First-principles data

## In-Ga-O in the amorphous phase (In:Ga at. ratio 2:1), O atom (neighbours Ga at 1.94 Å (which has 5 O), Ga at 2.07 Å (5 O), In at 2.08 Å (5 O), In at 2.36 Å (6 O)), quenched, defect-free, sample ID 4, 1 eV broadening applied, energy calibrant: measured ZnO peak
LAK with a full core hole on r²SCAN geometries results
remark: not checked against measurements; a learned potential made the glass
O K-edge absorption cross section at the 1st of 3 peaks: 0.95 Mb
maximum cross-section σ_max of O K-edge absorption peak 2 of 3: 0.62 Mb
photoabsorption cross-section σ at the 3rd of 3 O K-edge peaks: 0.82 Mb

## β-Si3N4(0001) with a mixed termination of 6.0 NH2 nm⁻² and 6.0 NH nm⁻², etch step (*N)2(*NH)SiH + HF(g) + H2O(g) → (*N)2SiHF···*NH2 + H2O(g) (HF adding across the Si-N back bond (to *NH), with H2O as the proton's relay), supercell cross-section 1.50 nm²
HSE06-D3(BJ)//r²SCAN+rVV10 results
remark: not checked against measurements
total adsorption energy of the two co-adsorbed reactants (negative for exothermic adsorption): -1.31 eV

## La2O3(0001) (hexagonal, hydroxylated, 10.0 OH/nm²), surface O atom (bonded to H and 3 La; donating an H bond to O; 0.1 Å below the adsorbate-free surface's top heavy atom) beside the adsorbed product of the step O-H* + O-Hf(C5H5)(NMe2)2* → (O)2Hf(C5H5)(NMe2)* + HNMe2 (earlier: HfCp(NMe2)3 binds at O-H and loses NMe2 as HNMe2), coverage = 0.83/nm2
HSE06 ΔSCF on r²SCAN+rVV10 geometries results
remark: its lab check passed, but had no case like this; one of several forms of this termination; the surface is metastable, as it has a lower form; the substrate's O line converged slowly; the product may have lower forms; a little less sure, as it converged slowly
O 1s CLS relative to the substrate component: 1.91 eV

## o-hafnia (Pca2_1), Lu at the Hf position (Lu_{Hf}), 0 charge state, S = 1/2, symmetry close to C1
DFT-HSE06 results
remark: a lower, rearranged state exists; the defect's images may have set the spin's place; the electron may be partly the host's own
combined contribution of all hafnium atoms to the net spin magnetisation: -0.04 electrons
combined contribution of all lutetium atoms to the net spin magnetisation: 0.01 electrons
combined contribution of all oxygen atoms to the net spin magnetisation: 1.04 electrons

## β-Ga2O3, clean (010) surface, ordered monolayer of the thiol C12H26S (R-SH → RS* + H*, R = dodecyl, H* on a surface anion)
BEEF-vdW on rev-vdW-DF2 geometries results
remark: this kind of calculation missed its lab check; at one density or more, includes a rearrangement of the surface
packing density with the lowest energy per molecule among 1.46, 2.91 and 4.37: 1.46 molecules/nm²

## aqueous oxidation of the Si-P bond of SiH2(OH)-PH2 (a cluster model of phosphorus-doped silicon) by H2O2, 3 more waters included explicitly, 1 mol dm⁻³ etchant, oxidation proceeds stepwise
ωB97M-V/C-PCM//B3LYP-D4 results
remark: this method missed its lab check
Gibbs free energy of the second intermediate (adduct) relative to the separated reactants at 25 °C: 40.5 kJ/mol

## amorphous In-Ga-Zn oxide (In:Ga:Zn = 1:3:2), Zn atom (neighbours O at 2.03 and 2.11 Å; H at 1.58 Å; nearest metal Zn at 2.48 Å; 1.58 Å from the defect) at an O vacancy with one H 2.6 Å away (charge -1; as H on metal; the missing O was bonded to 1 Ga and 3 Zn; the metals nearest to the vacant site are Ga at 1.5 Å, Zn at 1.7 Å, Zn at 1.8 Å, Zn at 3.0 Å and Ga at 3.3 Å)
HSE06 on r²SCAN geometries results
remark: such values missed their lab check; a learned potential made the glass; metals trap two of the electrons, and in HSE06 such forms are almost never as stable as charge +1
⁶⁷Zn quadrupole coupling constant (C_Q): -25.6 MHz
electric field gradient asymmetry parameter: 0.56

## gaseous V(C8H11)2 (C8H11 has SMILES CC1(C)C=C[CH-]C=C1), corresponding to the crystal of space group P21/c with a primitive cell of 4 formula units
r²SCAN on an unrelaxed geometry taken from a crystal results
energy difference E(S = 3/2) minus E(S = 1/2): 80 kJ/mol

## reaction Al(C2H5)3I(a) + Cu(a) → Al(C2H5)2I(a) + Cu(C2H5)(a) on Al/Cu-terminated (101) θ-CuAl2
RPBE//rev-vdW-DF2 results
remark: this method puts whole depositions too far uphill; a bond is so stretched that an adsorbate may be little more than its pieces
energy change of the surface reaction, each species adsorbed on its own: -0.34 eV

## H interstitial near the interface of pseudomorphic Al0.5Ga0.5N with GaN(0001), in GaN, 2.7 Å from the Ga-face GaN(0001)/Al0.5Ga0.5N interface (no. 1), bonded to 1 N for q = +1 and 3 Ga for q = -1
HISS results
remark: one site in one model; its depth differs with its charge; the same calculation in HSE06 missed its lab check
effective correlation energy U_eff at charge state 0: -1.91 eV

## amorphous In-Ga-Zn oxide (In:Ga:Zn = 2:3:1), O atom (bonded to 2 Ga and 1 Zn; 3.17 Å from the defect) at an O vacancy with one H 4.2 Å away (charge -1; as H on metal; the missing O was bonded to 2 In and 2 Ga; the metals nearest to the vacant site are In at 1.6 Å, Zn at 1.8 Å, Ga at 1.9 Å, Ga at 3.1 Å and Ga at 3.6 Å)
DFT-r2SCAN results
remark: such values missed their lab check; a learned potential made the glass; it may ionize in a larger cell; metals trap two of the electrons, and in HSE06 such forms are almost never as stable as charge +1
oxygen-17 quadrupolar coupling C_Q: 5.70 MHz
electric field gradient asymmetry parameter: 0.34

## interstitial H near the interface of amorphous Al2O3 on monolayer WSe2, 0.4 Å into the monolayer WSe2 from interface 2, bonded to 1 O at charge +1, bonded to 1 Al at charge -1
HSE06+D3(BJ) results
remark: one site in one model; a metastable level; includes a wider rearrangement of the stack; not converged with the cell's size; a charge may be bound only by the small cell; this method missed its lab check
Et − EV (0/-1, ML WSe2): 0.06 eV
E_CBM(monolayer WSe2) − ε(0/-1): 1.69 eV
E(0/-1) − EV, with EV of amorphous Al2O3: 2.26 eV
(0/-1) charge transition level below the CBM of amorphous Al2O3: 3.18 eV

## a-GeS2, reaction S-S + HBr → S-Br + H-S of one molecule with one S-S bond, one 2.05 Å S–S bond picked for a low transition state, attacked S bonded to 1 S and 1 Ge, leaving S bonded to 1 S and 1 Ge at 101° to the bond
PBE0-D3(BJ) on r²SCAN+rVV10 geometries results
remark: a learned potential made the glass; the highest of 2 saddles
calculated gamma-point energy gap of the simulation cell at the TS geometry: 2.79 eV

## Rh(CH2CHCHCH) adsorbed on Rh(100)
r²SCAN+rVV10//rev-vdW-DF2 results
remark: the same calculation in rev-vdW-DF2 missed its lab check
E_f [reference phases: Rh(s), CH4(g), H2(g)]: 3.71 eV

## zinc-blende GaSb (F-43m), vanadium (V, which isn't a vacancy) on Ga's site, net spin 2 μB at charge 0 and 3 μB at charge -1
DFT-HSE06 results
remark: such energies were too low in their lab check
Eem^vert (e⁻ capture, initial q = 0): 0.13 eV
vertical optical ionization energy, electron to the conduction band, initial charge state -1: 0.39 eV
vertical PL energy, valence band hole captured by the defect at q = -1: 0.38 eV
vertical photoionisation energy for hole release from charge state 0: 0.64 eV

## Ti2AlC (P6_3/mmc), V_Ti–He complex, He next to 3 Ti, one Al atom moved from its own site to a site of Ti, including the vacancy's formation, He taken from He gas, removed Ti referred to the pure element
RPBE on rescaled r²SCAN geometries results
remark: not checked against measurements
dissolution energy neglecting zero-point vibrations: 4.97 eV
energy of dissolution (r2SCAN ZPVE included): 5.03 eV

## the gas-phase dissociative ionization e⁻ + Nb(tBu)F4 → NbF4⁺ + tBu + 2 e⁻
PBE0-D3(BJ)//ωB97X-D3(BJ) results
remark: not checked against measurements
thermodynamic threshold (T = 0 K): 10.07 eV

## (Lu, Ta) co-doped rutile TiO2 with 1 Lu and 1 Ta on Ti sites in 16 formula units, minimum-energy configuration among those examined, no residual stress, sp. gr. Cm, rutile parent-cell axes (a ≤ b)
r²SCAN+rVV10 results
remark: this method missed its lab check; the rutile cell can't hold a distortion that may lower it; functionals disagree on how polar it is; the cell is polar, so this may be a frozen ferroelectric's response; undoped rutile TiO2 comes out much too soft
soft-mode frequency along the a axis: 32 cm⁻¹
soft-mode frequency along the b axis: 32 cm⁻¹
soft-mode wavenumber along c: 60 cm⁻¹
relative contribution of the soft mode to the lattice dielectric constant along a: 0.40
relative weight of the soft mode in the phonon part of the permittivity (E ∥ b): 0.40
proportion of the ionic dielectric response along c arising from the soft phonon: 0.47

## bulk GaSb (F-43m) in which 1.56% of the antimony sites are occupied by tellurium (impurity density 2.7×10²⁰ cm⁻³), neutral dopant repeated periodically, cell clamped at the dopant-free r2SCAN+rVV10 lattice, SO coupling ignored
DFT-r2SCAN results
remark: the same calculation in HSE06 missed its lab check; the sampled k-points may miss some valleys
Fermi level position above the VBM: 0.924 eV
upward shift of the absorption onset energy: 0.449 eV
optical effective mass of the conduction electrons: 0.157 m_e
bare free-carrier plasmon energy: 1.55 eV

## HfSiO4 (I41/amd), Co on Hf's site, net spin 5 μB at charge 0 and 4 μB at charge -1
DD-r²SCAN results
offset ΔQ of the potential energy curve minima for charge states 0 and -1: 2.90 amu^½ Å
maximum ionic displacement between the 0 and -1 charge states: 0.16 Å

## In-Zn-O in the amorphous phase (In:Zn at. ratio 2:1), O atom (neighbours Zn at 2.12 Å (which has 4 O), In at 2.12 Å (6 O), In at 2.19 Å (6 O), In at 2.30 Å (6 O)), defect-free, melt-quenched sample 6
r²SCAN ΔSCF results
remark: not checked against measurements; a learned potential made the glass
XPS chemical shift ΔEb of the O 1s level relative to its mean in the defect-free film: -0.26 eV

## interstitial H in the near-interface region of the HfO2/GaN(0001) system, 0.1 Å into the GaN from interface 2, the N face, (000-1), of GaN against HfO2, bonded to 1 N at charge +1, bonded to 3 Hf at charge -1, Fermi level at the VBM of GaN, against H2 molecules
HISS results
remark: one site in one model; not checked against measurements
ΔHf (q = +1): -3.21 eV

## In-Zn-O in the amorphous phase (In:Zn at. ratio 1:2), Zn atom (bonded to 4 O; 3.85 Å from the defect) at an O vacancy (charge 0; the missing O was bonded to 1 In and 3 Zn; nearest metals Zn at 1.6 Å, In at 1.6 Å, Zn at 2.2 Å, Zn at 2.8 Å and In at 3.3 Å)
LAK on r²SCAN geometries results
remark: such values missed their lab check; a learned potential made the glass; it may ionize in a larger cell
⁶⁷Zn quadrupole coupling constant (C_Q): -20.7 MHz

## adsorbate-free Ni(111) surface, ordered monolayer of the amine C18H39N (R-NH2 → RNH2*, R = octadecyl), areal density 4.81 nm⁻², 1-molecule supercell
optB88-vdW on rev-vdW-DF2 geometries results
remark: not checked against measurements; uncertain by about 0.2 μB
FM slab spin moment difference, coated minus uncoated: -0.2 μB per molecule